DFT results

gas-phase electron-impact dissociative ionization LaCl$_{2}$(NCO) + e⁻ → NCO⁺ + LaCl$_{2}$ + 2e⁻ by CCSD(T)//ωB97X-D3(BJ) (remark: not checked against measurements) => thermochemical threshold E$_{th}$(0 K) 16.95 eV
amorphous In-Ga-Zn oxide (In:Ga:Zn = 4:2:3), O atom (bonded to 2 In and 1 Ga; 3.95 Å from the defect) at interstitial H (charge -1; as a hydroxyl; nearest metals Zn at 2.3 Å, Ga at 2.5 Å, Zn at 2.6 Å, In at 2.8 Å and Zn at 2.9 Å) by LAK on r2SCAN geometries (remark: such values missed their lab check; a learned potential made the glass; it may ionize in a larger cell; metals trap two of the electrons, and in HSE06 such forms are almost never as stable as charge +1; includes a lasting rearrangement of the glass) => nuclear quadrupole coupling constant C_Q of ¹⁷O 4.93 MHz
a Si dangling bond (backed by two C and one N) near the interface of nitrided SiO2 on 4H-SiC(11-20), 0.6 Å into the 4H-SiC from interface 1, total charge +1, reaction: among the atoms of Si-H, a step that forms C-H by hybrid DFT (HSE06) (remark: one path at one site in one model; a more direct path may be much lower; this method missed its lab check) => energy of the transition state relative to the neutral passivated site alone and a hole at the valence edge of 4H-SiC 2.15 eV
the reaction Al(CH3)3* → Al(CH3)2* + CH3* on Al-terminated Al3Ta(110) by harmonic transition-state theory on optB88-vdW//rev-vdW-DF2 (remark: the same calculation in rev-vdW-DF2 missed its lab check on barriers; the saddle is mainly another motion than the bond's breaking) => log10 of the forward rate constant in s⁻¹ at 200 °C 9.6, log10 of the forward rate constant in s⁻¹ at 300 °C 10.2, log10 of the forward rate constant in s⁻¹ at 400 °C 10.5, log10 of the reverse rate constant in s⁻¹ at 300 °C, per site at unit coverages 9.6, log10 of the reactive sticking coefficient at 300 °C 0.0
hafnium zirconate (Pc, No. 7), O–Si defect pair (O$_{i}$–Si$_{Hf}$), polar orthorhombic phase, Hf and Zr in alternate (001) planes, charge 0, atom: O with 1 O at 1.44 Å, 1 Si at 1.74 Å and 1 Zr at 2.80 Å, part of the defect by DFT (r2SCAN) => ground-state Bader charge of O -0.80 e
bare NiO(100), reaction Ni(Me2amd)* + H(Me2amd)(g) → Ni(Me2amd)2* + H* (on O) (Me2amd = N,N'-dimethylacetamidinate) at a top Ni atom (originally bonded to 5 O), 1.38 nm² cell by ωB97M-V//r2SCAN+rVV10 (remark: not checked against measurements; crowded by its periodic images) => ligand-uptake reaction energy -0.72 eV
Si(100)-(2×1), with one OH and one H on each dimer, and every OH on the same side of the row, band of the antisymmetric C-H stretch of CH3 bonded to Si (6 modes per cell) at the reacting site after the step O-H* + SiMe3(NMe2) → O-SiMe3* + HNMe2, 1.2 nm² cell by DFT (PBEsol) (remark: not checked against measurements; the product may have lower forms) => integrated IR absorption intensity per cell, polarised along the surface normal 8.4 km/mol
the gas-phase dissociative electron attachment e⁻ + CoCp(C2H4) → Co(C2H4) + Cp⁻ by B2GP-PLYP-D3(BJ)//ωB97X-D3(BJ) (remark: not checked against measurements; spin-contaminated; a ground state's spin is unsure) => thermochemical threshold E$_{th}$(0 K) 2.37 eV
indium gallium zinc oxide (P2/m, No. 10), H–Zn defect pair (H$_{i}$–Zn$_{Ga}$), Ga and Zn ordered in rows, charge 0, atom: O with 1 Ga at 1.86 Å and 3 Zn at 1.94 to 2.23 Å, 1.9 Å from the defect by DFT (r2SCAN) => ground-state Bader charge of O -1.29 e, change in O Bader charge relative to the perfect crystal 0.01 e
SiF$_{2}$N(CH$_{3}$)$_{2}$* → SiFN(CH$_{3}$)$_{2}$* + F* on Co/Si-terminated CoSi(100) by optB88-vdW//rev-vdW-DF2 (remark: the same calculation in rev-vdW-DF2 missed its lab check) => energy barrier for the surface reaction from the adsorbed initial state 1.20 eV
scission of surface-bound Ti(NH$_{2}$)(HI)I into surface-bound Ti(NH$_{2}$)I and HI on the N/Ti termination of TiN(100) by optB88-vdW//rev-vdW-DF2 (remark: the same calculation in rev-vdW-DF2 missed its lab check; the top lies below the separated reactants or products) => energy barrier for the surface reaction from the adsorbed initial state 0.11 eV
1T-titanium(IV) telluride (P$\bar{3}$m1, No. 164), r2SCAN structure by LAK (remark: without dispersion, so weakly bound layers or chains may lie too far apart; the lattice has imaginary phonons at 295 K in one or more functionals) => ρλ along the a axis at constant λ 27.6 ×10⁻¹⁶ Ω m², resistivity–mean free path product for transport along c, constant-λ approximation 209 ×10⁻¹⁶ Ω m², ρ×λ figure of merit (constant mean free path, from the isotropic average of the conductivity tensor) 38.9 ×10⁻¹⁶ Ω m²